At the r2SCAN+rVV10 level, a single Co adatom on Cu(111) with 0.25 ML Pb substituted into the top layer (remark: the added element's arrangement is assumed) shows an exchange-reaction energy with a surface atom of -0.721 eV.